Calculated properties

Formula  Symmetry  System  Functional  Remark  Result
TiO2-terminated tetragonal SrTiO3(001), initially bare, with 2.5 O per nm² each replaced by 2 Cl  -  reaction O(surface) + 2 HCl(g) → 2 Cl(surface) + H2O(g), A = 1.21 nm² per surface cell  rev-vdW-DF2//r2SCAN+rVV10  not checked against measurements  mean reaction energy (from zero up to this coverage) -1.71 eV; mean reaction energy (from 0.8 per nm² up to this coverage) -1.62 eV
amorphous InGaZnO4 surface carrying 6.9 × 10¹⁴ OH/cm²  -  band of the O-H stretch of OH bonded to Ga (one mode per cell) at the reacting site after the step O-H* + SiMe3(NMe2) → O-SiMe3* + HNMe2, A_cell = 1.2 nm²  PBEsol  one small patch, and a learned potential made the glass; the product may have lower forms  mean length of the stretching bonds 0.972 Å
amorphous In-Ga-O with In:Ga = 1:5  -  O atom (bonded to 1 In and 2 Ga; 3.82 Å from the defect) at an O vacancy holding one H (charge -1; as H on metal; the missing O was bonded to 1 In and 2 Ga; nearest metals Ga at 1.3 Å, Ga at 1.8 Å, In at 2.4 Å, Ga at 3.1 Å and Ga at 3.6 Å)  r²SCAN  not checked against measurements; a learned potential made the glass; the structure isn't a minimum in HSE06; it may ionize in a larger cell; metals trap two of the electrons, and in HSE06 such forms are almost never as stable as charge +1; without the cell's charged background, about 0.2 eV higher per unit of positive charge; with the core hole its sign may differ  initial-state O 1s binding-energy shift (relative to its element's mean in the defect-free film) -0.10 eV; initial-state O 1s binding-energy shift (relative to the same atom without the defect) -0.18 eV
fluorinated rutile SnO2(110), with 9.3 F per nm²  -  ligand transfer F* + TiCl4 → Cl* + TiFCl3, which hands Cl to a top Sn atom (originally bonded to 5 O and 1 F), 1.29 nm² cell  transition-state theory on RPBE//r2SCAN+rVV10  r2SCAN+rVV10 missed its lab check on barriers; a higher saddle may lie on the way; sensitive to the slab's thickness  log10 of the rate of crossing the barrier in s⁻¹ (from the gas at 1 Torr, per free site, 150 °C) -14.4; log10 of the rate of crossing the barrier in s⁻¹ (from the gas at 1 Torr, per free site, 250 °C) -11.6; log10 of the rate of crossing the barrier in s⁻¹ (from the gas at 1 Torr, per free site, 350 °C) -9.6
BeSe  F-43m  in shear on (111) along [-1-12], other stresses relaxed  r²SCAN  -  true shear stress (at 1.4% shear strain) 0.68 GPa; true shear stress (at 3.5% shear strain) 1.74 GPa; true shear stress (at 7% shear strain) 3.63 GPa; true shear stress (at 10.5% shear strain) 5.61 GPa; true shear stress (at 14% shear strain) 7.65 GPa; true shear stress (at 17.5% shear strain) 9.66 GPa
bare wurtzite ZnO(10-10)  -  C atom (in C5H7O2; bonded to H and 2 C) of reacted acetylacetone (enol) (split into C5H7O2 (on Zn) and H (on O)), coverage 0.75 per nm²  HSE06 ΔSCF on r2SCAN+rVV10 geometries  other products may be lower  core-level C 1s binding energy (from the vacuum level of the adsorbate-free surface, calibrated to one measured line) 289.45 eV
hydroxylated monoclinic HfO2(-111), with 2.3 terminal OH and 2.3 bridging OH per nm²  -  band of the skeletal bend at CH bonded to two C (the 2nd highest in wavenumber of 3 such; one mode per cell) at the reacting site after the step OH* + aniline → NHPh* + H2O, 1.3 nm² cell  r2SCAN+rVV10  not checked against measurements; the product may have lower forms  infrared intensity (per cell, field normal to the surface) 2.7 km/mol
amorphous In-Ga oxide (In:Ga = 2:1)  -  Ga atom (bonded to 5 O; 2.95 Å from the defect) at interstitial H (charge -1; as a hydroxyl; nearest metals In at 2.4 Å, In at 2.5 Å, In at 2.5 Å, In at 2.6 Å and Ga at 3.0 Å)  HSE06 on r2SCAN geometries  such values missed their lab check; a learned potential made the glass; metals trap two of the electrons, and in HSE06 such forms are almost never as stable as charge +1; includes a lasting rearrangement of the glass  quadrupole coupling C_Q of ⁷¹Ga 11.6 MHz